DFT results

Q: What does GW (G0W0@HSE06) give for rhombohedral MgAl2TiO6 [R3, #146]?
A: The calculated direct band gap is 6.558 eV.

Measurements on MgF2 (P42/mnm) find an optical gap of 11.8 eV (single crystal).
Q: What does WC give for fluorite-type MgF2 [Fm-3m, #225]?
A: The calculated direct band gap is 7.117 eV.

Q: What does LAK give for monoclinic BaSO3 [P2_1/m, #11]?
A: The calculated direct band gap is 4.988 eV.

Task: estimate the HSE06 result for monoclinic Mg2TiGeO6 [C2/m, #12] (in the Mg2SiGeO6 lattice).
Answer: calculated direct band gap 3.852 eV

In the lab, unstrained CdSe (hexagonal, P63mc) shows a band gap of 1.8 eV.
Q: What does r²SCAN give for wurtzite CdSe ((10-10) plane strained biaxially by +1%, remaining dimensions unchanged)?
A: The calculated direct band gap is 1.030 eV.

Task: estimate the HSE06 result for rhombohedral CsAg2RhCl6 [R-3, #148].
Answer: calculated direct band gap 3.172 eV

Q: What does HSE06 give for monoclinic Ba2ReH7 [Cm, #8] ((001) in-plane biaxial strain of -0.8%)?
A: The calculated direct band gap is 2.680 eV.

Q: What does HISS give for orthorhombic Cs2TeS2 [Cmc2_1, #36]?
A: The calculated direct band gap is 2.545 eV, the directional harmonic mean hole mass ⟨1/m_h*⟩⁻¹ is 3.812 m_0, the polycrystalline shear modulus in the Voigt-Reuss-Hill approximation is 7.97 GPa, the Hill Young's modulus E_H is 20.18 GPa, the Poisson's ratio (Voigt–Reuss–Hill average) is 0.266 and the longitudinal wave speed c_L in a polycrystal is 2.468 km/s.

Task: estimate the SOGGA result for hexagonal RbYS2 [P6_3/mmc, #194].
Answer: calculated direct band gap 2.804 eV

Task: estimate the HISS+SOC result for monoclinic ordered Cd0.25Hg0.5Zn0.25S [Cm, #8].
Answer: calculated direct band gap 1.808 eV

Q: What does BLYP give for trigonal SrBiAsO6 [P312, #149] ((0001) in-plane biaxial strain of +1.2%)?
A: The calculated direct band gap is 1.242 eV.

Task: estimate the RS-DDH result for cubic ordered Sr0.75Ca0.25O [Pm-3m, #221] (under uniaxial strain of +0.5% in the [001] direction).
Answer: calculated direct band gap 5.625 eV